- Ge–O bond breaking by HF(aq) in the oxide of SiGe modeled as a Ge(OH)3-OSiH3 cluster, 3 additional explicit water molecules, 1 M etchant, associative mechanism: DLPNO-CCSD(T)/CBS//B3LYP-D4 plus ωB97M-V/SMD solvation (remark: this method missed its lab check) free energy of activation ΔG_act (25 °C, max. rise from reactants or any prior minimum) 47.9 kJ/mol, log10 of the reaction rate per bond in 1/s from the Eyring equation at 25 °C with 1 M etchant 4.4
- wet-etch step in which aqueous HF2⁻ breaks the Ge-Si bond of the SiGe cluster model GeH(SiH3)2-SiH3, direct mechanism with no adduct intermediate, 3 additional explicit waters, etchant concentration 1 mol/L: LC-ωPBE-D3(BJ)/SMD//B3LYP-D4 (remark: this method missed its lab check; ωB97M-V's barriers for Ge and SiGe are far above those from measured etch rates) free energy of activation ΔG_act (25 °C, max. rise from reactants or any prior minimum) 183.0 kJ/mol, log10 of the reaction rate per bond in 1/s from the Eyring equation at 25 °C with 1 M etchant -19.3
- aqueous cleavage of the Si-F bond of Si(OH)3-F by water (helped by NH4⁺), associative alternative to the lowest reaction path identified, at 1 M etchant with 3 more explicit waters: PBE0-D3(BJ)/SMD//B3LYP-D4 (remark: this method missed its lab check) free energy of activation ΔG_act (25 °C, max. rise from reactants or any prior minimum) 82.2 kJ/mol
- the aqueous cleavage of the Si-N bond of Si(NH2)3-NH2 (a cluster model of silicon nitride) by water (helped by H3PO4), 3 further explicit waters, etchant at 1 mol/L, associative path: LC-ωPBE-D3(BJ)/SMD//B3LYP-D4 (remark: this method missed its lab check; ωB97M-V's Si-N barriers are far below those from measured etch rates) free energy of activation ΔG_act (25 °C, max. rise from reactants or any prior minimum) 37.2 kJ/mol, log10 of the reaction rate per bond in 1/s from the Eyring equation at 25 °C with 1 M etchant 6.3
- Si–Si bond cleavage by water in the Si cluster model Si(SiH3)(OH)F-SiH3 in the aqueous phase, associative reaction in pure water with 3 more waters included explicitly, alternative to the lowest route found: DLPNO-CCSD(T)/CBS//B3LYP-D4 plus ωB97M-V/SMD solvation (remark: this method missed its lab check) free energy of activation ΔG_act (25 °C, max. rise from reactants or any prior minimum) 97.1 kJ/mol
- the aqueous cleavage of the Si-O bond of Si(OH)3-OC2H5 (a cluster model of deposited SiO2) by F⁻, 3 further explicit waters, etchant at 1 mol/L, associative path: ωB97M-V/C-PCM//B3LYP-D4 (remark: this method missed its lab check) free energy of activation ΔG_act (25 °C, max. rise from reactants or any prior minimum) 66.4 kJ/mol, log10 of the reaction rate per bond in 1/s from the Eyring equation at 25 °C with 1 M etchant 1.2
- OH⁻-induced Si–C bond scission in SiF3–CH3 (low-k OSG cluster model) in aqueous solution, 1 further explicit water, etchant at 1 mol/L, associative path: ωB97M-V/C-PCM//B3LYP-D4 (remark: this method missed its lab check; with so few waters the separated reactants lie too high, so the etchant seems too reactive) free energy of activation ΔG_act (25 °C, max. rise from reactants or any prior minimum) 146.9 kJ/mol, log10 of the reaction rate per bond in 1/s from the Eyring equation at 25 °C with 1 M etchant -12.9
- Ta-O bond breaking by acid hydrolysis (H3O⁺, aqueous) in the TaO(OH)2-OTaO(OH)2 cluster model of Ta2O5, no further explicit waters, etchant at 1 mol/L, hydrolysis: r²SCAN-D4/SMD//B3LYP-D4 (remark: this method missed its lab check; the metal has fewer neighbors than in many solids, so may react far more easily than its film; the metal may hold too few waters; with so few waters the separated reactants lie too high, so the etchant seems too reactive; ωB97M-V's barriers on metals are below measured ones; forms with a further bridge, which can be much lower, were left out) free energy of activation ΔG_act (25 °C, max. rise from reactants or any prior minimum) 56.8 kJ/mol, log10 of the reaction rate per bond in 1/s from the Eyring equation at 25 °C with 1 M etchant 2.8
- acid hydrolysis of the Si-O bond in the silicon oxynitride cluster model Si(NH2)3-OSiH3 by aqueous H3O⁺, associative alternative to the lowest reaction path identified, at 1 M etchant with 3 more explicit waters: PBE0-D3(BJ)/SMD//B3LYP-D4 (remark: this method missed its lab check) free energy of activation ΔG_act (25 °C, max. rise from reactants or any prior minimum) 98.6 kJ/mol
- water-induced Si-C bond scission in the Si(OH)2F-CH2SiH3 cluster model of SiC or SiCO in aqueous solution, associative route in pure H₂O, 3 explicit waters in addition to the reactants: r²SCAN-D4/SMD//B3LYP-D4 (remark: this method missed its lab check) free energy of activation ΔG_act (25 °C, max. rise from reactants or any prior minimum) 152.6 kJ/mol, log10 of the per-bond transition state theory rate in s⁻¹ at 25 °C in pure H2O -13.9
- aqueous cleavage of the Si-O bond of Si(OH)2-O in the ring Si(OH)2O(SiH2O) (a cluster model of strained SiO2) by F⁻, 3 additional explicit water molecules, 1 M etchant, associative mechanism: ωB97M-V/SMD//B3LYP-D4 (remark: this method missed its lab check) free energy of activation ΔG_act (25 °C, max. rise from reactants or any prior minimum) 23.4 kJ/mol, log10 of the reaction rate per bond in 1/s from the Eyring equation at 25 °C with 1 M etchant 8.7, per-bond log_10(k_TST/L mol⁻¹ s⁻¹) at 25 °C in the dilute limit 8.7
- Ge-Si bond-breaking step in wet etching of SiGe (modeled by the Ge(GeH3)2(OH)-SiH3 cluster) by liquid water, direct mechanism in pure water, no adduct, 3 extra explicit H2O, alternative to the lowest-energy path found: ωB97M-V/SMD//B3LYP-D4 (remark: this method missed its lab check; rough, as a constrained structure stands in for a saddle; ωB97M-V's barriers for Ge and SiGe are far above those from measured etch rates) free energy of activation ΔG_act (25 °C, max. rise from reactants or any prior minimum) 167.7 kJ/mol
- aqueous oxidation of the Si-Si bond of Si(OSiH3)(SiH3)(OH)-SiH3 (a cluster model of silicon with oxygen) by H2O2, explicit solvation by 3 extra H2O, etchant conc. 1 M, nonconcerted oxidation, alternate mechanism to the lowest found: ωB97M-V/SMD//B3LYP-D4 (remark: this method missed its lab check) free energy of activation ΔG_act (25 °C, max. rise from reactants or any prior minimum) 105.7 kJ/mol
- the aqueous cleavage of the B-O bond of [BF2(OH)-OH]⁻ by HF, 3 further explicit waters, etchant at 1 mol/L, an alternative to the lowest path found, direct path with no adduct: ωB97M-V/C-PCM//B3LYP-D4 (remark: this method missed its lab check) free energy of activation ΔG_act (25 °C, max. rise from reactants or any prior minimum) 67.9 kJ/mol
- the aqueous cleavage of the Ge-Ge bond of GeH2(GeH3)-GeH3 (a cluster model of germanium) by HF, 3 further explicit waters, etchant at 1 mol/L, direct path with no adduct: ωB97M-V/SMD//B3LYP-D4 (remark: this method missed its lab check; ωB97M-V's barriers for Ge and SiGe are far above those from measured etch rates) free energy of activation ΔG_act (25 °C, max. rise from reactants or any prior minimum) 159.7 kJ/mol, log10 of the reaction rate per bond in 1/s from the Eyring equation at 25 °C with 1 M etchant -15.2, per-bond log_10(k_TST/L mol⁻¹ s⁻¹) at 25 °C in the dilute limit -15.2
- aqueous-phase oxidation of Si(SiH3)2(OH)-SiH3 (a model cluster for silicon) by HO2⁻ at the Si-Si bond, extra explicit H2O: 2, etchant: 1 mol/L, reaction type: multistep oxidation: ωB97M-V/C-PCM//B3LYP-D4 (remark: this method missed its lab check) free energy of activation ΔG_act (25 °C, max. rise from reactants or any prior minimum) 22.1 kJ/mol, log10 of the reaction rate per bond in 1/s from the Eyring equation at 25 °C with 1 M etchant 8.9